Within r2SCAN+rVV10, NaHgAs (sodium mercury arsenide) in Fddd, No. 70 is found to have a heat of formation of -0.3 eV/atom.

TaSe₂ (tantalum selenide) in C2/m, No. 12 was studied in r2SCAN+rVV10, where its minimum tantalum–selenium bond distance d_min equals 2.51 Å.

Within r2SCAN, TiOs3Be8 in P3m1 is found to have a Ti 3d electron count per atom (filled states) of 2.8, an occupied Ti 3d band centre relative to EF of -2.45 eV, an Os 5d electron count per atom (filled states) of 6.8 and an occupied Os 5d band centre relative to EF of -3.48 eV.

La₃SbI₃ in I4₁32, No. 214 was studied in r2SCAN+rVV10, where its stiffness matrix element C11 equals 81.0 GPa, its stiffness matrix element C12 equals 8.1 GPa and its stiffness matrix element C44 equals 7.4 GPa.

Within r2SCAN, Rb2NaCrH6 in Fm-3m is found to have an average electron effective mass of 0.92 m₀.

Sr₂Au₂Zn intermetallic in Immm, No. 71 was studied in r2SCAN, where its average atomic basin volume of strontium from Bader analysis equals 20.6 Å^3, its average atomic basin volume of gold from Bader analysis equals 33.6 Å^3 and its average atomic basin volume of zinc from Bader analysis equals 22.8 Å^3.

Within r2SCAN, Au₄InP₁₀ (gold indium phosphide) in R3m, No. 160 is found to have a plasma frequency of 2.08 eV, a Fermi-surface rms average of vF of 3.19 ×10⁵ m/s, a λ × ρ0 of 38.1 ×10⁻¹⁶ Ω m², a plasma frequency along the direction where it is lowest of 1.26 eV, a largest principal plasma frequency of 2.39 eV and an electrical resistivity times electron mean free path (ρ·λ) for transport along the best axis of 29.4 ×10⁻¹⁶ Ω m².

Within r2SCAN, Mg₃MnN₃ (magnesium manganese nitride) in Cmcm, No. 63 is found to have a VB1–VB2 splitting in the spin channel of the VBM of 0.11 eV.

K₃MoF₆ (potassium molybdenum fluoride) in Fm3̄m, No. 225 was studied in r2SCAN+U, where its K 3p electron count per atom (filled states) equals 6.0, its occupied K 3p band center relative to the valence band maximum equals -13.10 eV, its Mo 4d electron count per atom (filled states) equals 3.9, its occupied Mo 4d band center relative to the valence band maximum equals -2.49 eV, its F 2p electron count per atom (filled states) equals 5.7 and its occupied F 2p band center relative to the valence band maximum equals -4.24 eV.

C₁₆H₉CrMnO₇ in P1̄, No. 2 was studied in r2SCAN+rVV10, where its heat of formation equals -0.3 eV/atom.

Within r2SCAN+U+rVV10, CdVBr₄ (cadmium vanadium bromide) in C2/m, No. 12 is found to have a magnetic moment per atom of 0.0 μB/atom.

C₁₄H₁₀N₄ in P2₁/c, No. 14 was studied in HSE06, where its computed direct band gap equals 5.17 eV and its computed Eg (with SOC) equals 5.12 eV.

K₂Er₂PaS₆ (potassium erbium protactinium sulfide) in C2/m, No. 12 was studied in HSE06 (remark: 4f levels left out), where its computed E_gap equals 2.0 eV.

Cs₂VTeSe₂ in C2/m, No. 12 was studied in r2SCAN+rVV10 shifted to the HSE06 gap, where its computed absorption onset energy minus bandgap equals 0.17 eV, its energy at which direct absorption first reaches 10 per micrometre equals 2.71 eV, its coefficient of direct absorption for 589 nm light equals 0.13 per μm and its ideal PCE at 0.5 μm absorber thickness (direct transitions only) equals 13.4 %.

Within r2SCAN + SOC, RbSb₃Se₅ in Pnma, No. 62 is found to have a spin splitting of the valence band of 0.00 meV, a valence-band spin-splitting strength αv of 0.00 eV Å, a conduction band spin-splitting energy of 0.00 meV and a spin-splitting strength α in the conduction band of 0.00 eV Å.

Within r2SCAN shifted to the HSE06 gap, Sr₂Hg(BO₃)₂ in C2/m, No. 12 is found to have an energy at which direct absorption first reaches 1 per micrometre of 4.14 eV, a computed absorption onset energy minus bandgap of 1.19 eV, an energy at which direct absorption first reaches 10 per micrometre of 4.96 eV, a coefficient of direct absorption for 589 nm light of 0.00 per μm and an ideal PCE at 0.5 μm absorber thickness (direct transitions only) of 0.3 %.